{"compound": "4H-SiC", "space_group": "#186", "system": "Ru substitutional on C, 4H polytype, C(k) site, charge state 0, orientation-averaged", "method": "PBEsol (partly with r2SCAN force constants) + T-matrix and Boltzmann transport", "remark": "the same calculation in r2SCAN missed its lab check; from a small supercell, whose images affect the defect strongly", "phononic thermal conductivity at 300 K with 1 × 10¹⁷ defects per cubic centimeter [W/(m K)]": 421, "κph (T = 300 K, n_def = 1 × 10¹⁸ cm⁻³) [W/(m K)]": 405, "κph (T = 300 K, n_def = 1 × 10¹⁹ cm⁻³) [W/(m K)]": 322, "lattice thermal conductivity (LTC) with 1 × 10^20 defects/cm^3 at T = 300 K [W/(m K)]": 143}